Simulation summary

C10H6F4O4 [P2_1/c]; r2SCAN+rVV10; hole mass (along a) 3.1 m_e
Rb5LiSb2 [P63/mmc]; r2SCAN+rVV10; hole mass (in the ab plane) 2.6 m_e; hole mass (along c) 5.5 m_e
VRe2O9 [Cmc2_1]; r2SCAN+U+rVV10; hole mass (along a) 41 m_e
Na2OsBr6 [P21/c]; r2SCAN+rVV10; hole mass (at 7° from [10−1]) 3.2 m_e; hole mass (at 27° from [101]) 12 m_e
CsKSiTeS2 [C2/m]; r2SCAN+rVV10; hole mass (at 12° from the normal to the ab plane) 1.0 m_e; hole mass (along b) 1.3 m_e; hole mass (at 12° from a) 2.3 m_e
C2H6NI2 [P-1]; r2SCAN+rVV10; hole mass (at 14° from [10−1]) 0.83 m_e; hole mass (at 18° from the normal to the ac plane) 1.5 m_e; hole mass (at 9° from [111]) 6.4 m_e
MnCrF4 [P2_1/c]; r2SCAN+U; hole mass (at 12° from [101]) 6.2 m_e; hole mass (along b) 30 m_e; hole mass (at 16° from [10−1]) 33 m_e
CoTaS4 [Pmn2_1]; r2SCAN+rVV10; hole mass (along a) 1.2 m_e; hole mass (along b) 1.3 m_e; hole mass (along c) 2.3 m_e
KGaHfCl6 [P-31c]; r2SCAN+rVV10; hole mass (in the ab plane) 0.74 m_e; hole mass (along c) 1.1 m_e
Na3Pm2HoSe6 [C2/m]; r2SCAN+rVV10; hole mass (along a) 0.83 m_e; hole mass (along b) 0.83 m_e; hole mass (normal to the ab plane) 1.4 m_e
NaLi2AsO4 [Pmn21]; DFT-r2SCAN; hole mass (along b) 4.6 m_e; hole mass (along a) 5.7 m_e; hole mass (along c) 10 m_e
Ti2ON2 [P1]; DFT-r2SCAN; hole mass (at 13° from [101]) 1.6 m_e; hole mass (at 17° from [110]) 2.5 m_e; hole mass (at 11° from [011]) 3.3 m_e
RbYCl4 [C2/c]; r2SCAN+rVV10; hole mass (at 16° from a) 1.8 m_e; hole mass (along b) 7.0 m_e; hole mass (at 16° from the normal to the ab plane) 10 m_e
C34H22N6O14Zn4 [P-1]; r2SCAN+rVV10; hole mass (at 16° from [1−10]) 8.2 m_e; hole mass (at 15° from [11−1]) 26 m_e
Ca2LuSbO6 [R-3]; DFT-r2SCAN; hole mass (in the ab plane) 2.0 m_e; hole mass (along c) 2.0 m_e
K3CeSc3Se8 [R-3m]; r2SCAN+rVV10; hole mass (in the ab plane) 0.69 m_e; hole mass (along c) 15 m_e
AcWN3 [R3c]; DFT-r2SCAN; hole mass (in the ab plane) 1.1 m_e; hole mass (along c) 1.2 m_e
silver gallium selenide [P-4m2]; r2SCAN+rVV10; hole mass (in the ab plane) 0.71 m_e; hole mass (along c) 0.70 m_e
La2PtO4 [Cmce]; DFT-r2SCAN; hole mass (along c) 1.1 m_e; hole mass (along b) 1.1 m_e; hole mass (along a) 48 m_e
Ba2BiI [R-3m]; r2SCAN+rVV10; hole mass (in the ab plane) 1.6 m_e; hole mass (along c) 2.5 m_e
KTl2WCl8 [P2/m]; r2SCAN+U+rVV10; hole mass (at 4° from c) 0.58 m_e; hole mass (along b) 1.1 m_e; hole mass (at 4° from the normal to the bc plane) 6.0 m_e
Ni5O8 [Imm2]; r2SCAN+U; hole mass (along c) 1.7 m_e; hole mass (along b) 2.1 m_e; hole mass (along a) 2.3 m_e
La2InGaSe5 [Cmc2_1]; r2SCAN+rVV10; hole mass (along c) 0.66 m_e; hole mass (along a) 1.2 m_e; hole mass (along b) 3.2 m_e
PbBi2O4 [C2/m]; r2SCAN+rVV10; hole mass (along b) 0.78 m_e; hole mass (at 36° from [101]) 1.9 m_e; hole mass (at 21° from [10−1]) 7.7 m_e